DFT results

| compound | case | theory | remark | result |
|---|---|---|---|---|
| shorted SrRuO$_{3}$(001)/BaTiO$_{3}$(001)/SrRuO$_{3}$(001) MFM stack (tetragonal P4mm ferroelectric, SrO electrode termination) | 17 cation planes thick, ending in TiO2, cubic perovskite SrRuO3 strained to fit the film, abrupt single-domain model, with Zr in place of all the outermost cations at its top interface, at the bottom electrode | PBEsol on r2SCAN+rVV10 geometries | the same calculation in r2SCAN+rVV10 missed its lab check; a band edge is near the Fermi level in r2SCAN+rVV10, so carriers may spill into the film; includes any change in the interface's bonding | n-type SBH difference between polarization states (away from minus toward the electrode) 0.84 eV |
| shorted MFM stack of VN(110)/o-Hf$_{0.5}$Zr$_{0.5}$O$_{2}$(001) (Pca21)/VN(110) | 8 cation planes thick, ordered alloy, rock-salt VN strained to fit the film, single domain, polarization counted from cubic fluorite | spin-polarized r2SCAN+rVV10 on geometries relaxed without spin | the same calculation in r2SCAN+rVV10 missed its lab check; the electrode is strained by up to 6.4%; an electrode reconstructed; an interface reacted; includes any change in the interface's bonding | n-type SBH difference between polarization states (away from minus toward the electrode) 0.34 eV |
| capacitor at V = 0 (film: wurtzite Al$_{0.75}$Sc$_{0.25}$N (0001), both electrodes: ZrN (111) with Zr termination) | 8 cation layers thick, ordered alloy with minority cations in zigzag chains, rock-salt ZrN strained to match the film, abrupt interfaces, single domain | PBEsol on r2SCAN+rVV10 geometries | the same calculation in r2SCAN+rVV10 missed its lab check; a band edge is near the Fermi level in r2SCAN+rVV10, so carriers may spill into the film; includes any change in the interface's bonding | n-type SBH difference between polarization states (away from minus toward the electrode) -1.04 eV |
| shorted SrRuO$_{3}$(001)/PbTiO$_{3}$(001)/SrRuO$_{3}$(001) MFM stack (tetragonal P4mm ferroelectric, SrO electrode termination) | TiO$_{2}$-terminated film of 17 cation planes, cubic perovskite SrRuO$_{3}$ electrodes coherently strained to the film, sharp interfaces, monodomain | TASK on r2SCAN+rVV10 geometries | the same calculation in r2SCAN+rVV10 missed its lab check; sensitive to spin; carriers spilled into the film in r2SCAN+rVV10, so barriers and fields reflect a pinned band edge, not the interface; includes any change in the interface's bonding | n-type SBH difference between polarization states (away from minus toward the electrode) 1.62 eV |
| shorted SrIrO$_{3}$(001)/PbTiO$_{3}$(001)/SrIrO$_{3}$(001) MFM stack (tetragonal P4mm ferroelectric, SrO electrode termination) | TiO$_{2}$-terminated film of 17 cation planes, cubic perovskite SrIrO$_{3}$ electrodes coherently strained to the film, sharp interfaces, monodomain | LDA on r2SCAN+rVV10 geometries | the same calculation in r2SCAN+rVV10 missed its lab check; carriers spilled into the film in r2SCAN+rVV10, so barriers and fields reflect a pinned band edge, not the interface; includes any change in the interface's bonding | n-type SBH difference between polarization states (away from minus toward the electrode) 1.21 eV |
| zero-bias (short-circuit) wurtzite Al$_{0.67}$Sc$_{0.33}$N(0001) capacitor with two SrO-terminated SrMoO$_{3}$(001) contacts | 8 cation planes thick, ordered alloy with zigzag chains of the rarer cation, cubic perovskite SrMoO3 strained to fit the film, abrupt single-domain model | LDA on r2SCAN+rVV10 geometries | the same calculation in r2SCAN+rVV10 missed its lab check; an electrode reconstructed; sensitive to spin; carriers spilled into the film in r2SCAN+rVV10, so barriers and fields reflect a pinned band edge, not the interface; includes any change in the interface's bonding | n-type SBH difference between polarization states (away from minus toward the electrode) 2.36 eV |
| (001)-oriented o-Hf$_{0.5}$Zr$_{0.5}$O$_{2}$ (Pca2_1) between two shorted SrVO$_{3}$(001) electrodes terminated by SrO planes | 8 cation planes thick, ordered alloy, cubic perovskite SrVO3 strained to fit the film, abrupt single-domain model, polarization counted from cubic fluorite | r2SCAN+rVV10 | this method missed its lab check; the electrode is strained by up to 6.8%; sensitive to spin; includes any change in the interface's bonding | n-type SBH difference between polarization states (away from minus toward the electrode) -0.35 eV; n-type SBH difference between polarization states (away from minus toward the electrode, scaled to large film thickness) -0.31 eV; effective electrode screening length (λ$_{eff}$) -0.025 Å |
| shorted MFM stack of NbN(110)/o-Hf$_{0.5}$Zr$_{0.5}$O$_{2}$(001) (Pca21)/NbN(110) | 8 cation monolayers, chemically ordered, rocksalt NbN epitaxially strained to the ferroelectric, atomically sharp interfaces, monodomain, P referenced to the Fm-3m fluorite phase | TASK on r2SCAN+rVV10 geometries | the same calculation in r2SCAN+rVV10 missed its lab check; includes any change in the interface's bonding | n-type SBH difference between polarization states (away from minus toward the electrode) 1.47 eV |
| shorted FeCAP made of (001)-oriented Pca21 Hf$_{0.5}$Zr$_{0.5}$O$_{2}$ and Zr(0001) electrodes | 8 cation layers, ordered alloy, hcp Zr strained to match the film, abrupt interfaces, single domain, polarization referenced to cubic fluorite | TASK on r2SCAN+rVV10 geometries | the same calculation in r2SCAN+rVV10 missed its lab check; the electrode is strained by up to 6.6%; an electrode reconstructed; includes any change in the interface's bonding | n-type SBH difference between polarization states (away from minus toward the electrode) -0.42 eV |
| tetragonal P4mm PbTiO$_{3}$(001) ferroelectric capacitor with Pt(001) electrodes under short-circuit boundary conditions | 17 cation planes thick, ending in PbO, fcc Pt strained to fit the film, abrupt single-domain model | PBEsol on r2SCAN+rVV10 geometries | the same calculation in r2SCAN+rVV10 missed its lab check; includes any change in the interface's bonding | n-type SBH difference between polarization states (away from minus toward the electrode) 0.37 eV |
| a shorted capacitor of wurtzite AlN (0001) between W(111) electrodes | 8 cation planes thick, bcc W strained to fit the film, abrupt single-domain model | r2SCAN+rVV10 | this method missed its lab check; includes any change in the interface's bonding | n-type SBH difference between polarization states (away from minus toward the electrode) 0.24 eV; n-type SBH difference between polarization states (away from minus toward the electrode, scaled to large film thickness) 0.24 eV; effective electrode screening length (λ$_{eff}$) 0.008 Å |
| shorted MIM capacitor with a wurtzite Al$_{0.67}$Sc$_{0.33}$N(0001) dielectric and Pt(111) electrodes | 8 cation planes thick, ordered alloy with zigzag chains of the rarer cation, fcc Pt strained to fit the film, abrupt single-domain model, with 2/3 N added for each outermost cation at its top interface, at the top electrode | PBEsol with a finer k-mesh on r2SCAN+rVV10 geometries | the same calculation in r2SCAN+rVV10 missed its lab check; an electrode reconstructed; includes any change in the interface's bonding | n-type SBH difference between polarization states (away from minus toward the electrode) 0.10 eV |
| shorted FeCAP made of (001)-oriented Pca21 Hf$_{0.5}$Zr$_{0.5}$O$_{2}$ and W(110) electrodes | 8 cation planes thick, ordered alloy, bcc W strained to fit the film, abrupt single-domain model, polarization counted from cubic fluorite, with 1/6 O added for each outermost cation at its top interface, at the top electrode | TASK on r2SCAN+rVV10 geometries | the same calculation in r2SCAN+rVV10 missed its lab check; includes any change in the interface's bonding | n-type SBH difference between polarization states (away from minus toward the electrode) -0.28 eV |
| TiN/o-Hf$_{0.5}$Zr$_{0.5}$O$_{2}$/TiN stack in short circuit ((001)-oriented Pca2_1 film, Ti-terminated (111) electrodes) | 6 cation monolayers, chemically ordered, rocksalt TiN epitaxially strained to the ferroelectric, atomically sharp interfaces, monodomain, P referenced to the Fm-3m fluorite phase | PBEsol on r2SCAN+rVV10 geometries | the same calculation in r2SCAN+rVV10 missed its lab check; the film is so thin that its interfaces distort its middle; includes any change in the interface's bonding | n-type SBH difference between polarization states (away from minus toward the electrode) 0.31 eV |
| shorted FeCAP made of (001)-oriented Pca21 Hf$_{0.5}$Zr$_{0.5}$O$_{2}$ and Mo(110) electrodes | 8 cation monolayers of ordered alloy strained -1% biaxially, misfit taken up by straining the bcc Mo, atomically abrupt interfaces, no domain walls, polarization referred to the cubic fluorite structure | PBEsol with a finer k-mesh on r2SCAN+rVV10 geometries | the same calculation in r2SCAN+rVV10 missed its lab check; includes any change in the interface's bonding | n-type SBH difference between polarization states (away from minus toward the electrode) -0.02 eV |
| metal-ferroelectric-metal stack of (111)-oriented Pca2_1 Hf$_{0.5}$Zr$_{0.5}$O$_{2}$ and Au(111) electrodes at zero bias | 6 cation planes in the ordered alloy film, lattice mismatch taken up by straining the fcc gold, sharp-interface monodomain model, polarization relative to the cubic fluorite parent | RPBE on r2SCAN+rVV10 geometries | the same calculation in r2SCAN+rVV10 missed its lab check; the electrode is strained by up to 7.2%; an electrode reconstructed; includes any change in the interface's bonding | n-type SBH difference between polarization states (away from minus toward the electrode) 0.34 eV |